Computed values

Task: estimate the HSE06 result for a B interstitial defect in GaP (charge +1) (remark: from a small supercell, whose images affect the defect strongly).
Answer: on-site spring constant k_min of boron in the most compliant direction 5.6 eV/Å², middle eigenvalue of the on-site force-constant matrix of B 19.2 eV/Å² and on-site force constant of B along the stiffest direction 25.2 eV/Å²